First-principles data

According to GGA-PBEsol, tetragonal CaPb₂SbBr₂Cl (space group P4/mmm) has a mean density of states in a window of roughly ±0.2 eV centred on E_F of 0.178 states/eV per atom.
According to r2SCAN-L, ZrTiTe4 (space group P2/m) (+2.4% biaxial strain in the (100) plane, other dimensions held) has a mean density of states in a window of roughly ±0.2 eV centred on E_F of 0.353 states/eV per atom.
According to r²SCAN, Hf2AlN MAX phase (space group P63/mmc) has a mean density of states in a window of roughly ±0.2 eV centred on E_F of 0.333 states/eV per atom.
According to r2SCAN+SOC, rhombohedral AgBa₂Si (space group R3m) has a mean density of states in a window of roughly ±0.2 eV centred on E_F of 0.555 states/eV per atom and a Fermi velocity averaged over the Fermi surface of 3.135 10⁵ m/s.
According to r²SCAN, trigonal Al₂CuTi₃ (space group P3m1) has a mean density of states in a window of roughly ±0.2 eV centred on E_F of 0.943 states/eV per atom, a Drude ħω_p (rms average over x, y and z) of 3.489 eV, a ħω_p,ab of 4.150 eV, a Drude plasma energy ħω_p along the c axis of 1.439 eV, a ρ × λ (directional average) of 11.18 10⁻¹⁶ Ω m² and a basal-plane resistivity scaling figure of merit (ρ_0λ) of 8.079 10⁻¹⁶ Ω m².
According to GGA-PBEsol, rock-salt zirconium carbide (uniaxial strain ∥ [111]: +1%) has a mean density of states in a window of roughly ±0.2 eV centred on E_F of 0.152 states/eV per atom, a Fermi velocity averaged over the Fermi surface of 5.434 10⁵ m/s, a ΔE vs. the undeformed cell of 1.512 meV atom⁻¹ and an axial stress under uniaxial loading (tensile positive) of 3.853 GPa.
At the r²SCAN level, tetragonal In₂Ag (space group P4/mmm) shows a mean density of states in a window of roughly ±0.2 eV centred on E_F of 0.314 states/eV per atom, a Drude ħω_p (rms average over x, y and z) of 7.365 eV, a ħω_p,ab of 7.675 eV, a Drude plasma energy ħω_p along the c axis of 6.701 eV, a ρ × λ (directional average) of 11.70 10⁻¹⁶ Ω m² and a basal-plane resistivity scaling figure of merit (ρ_0λ) of 11.16 10⁻¹⁶ Ω m².
According to r2SCAN+SOC, orthorhombic PtIr₂ (space group Immm) has a mean density of states in a window of roughly ±0.2 eV centred on E_F of 1.161 states/eV per atom and a Fermi velocity averaged over the Fermi surface of 4.330 10⁵ m/s.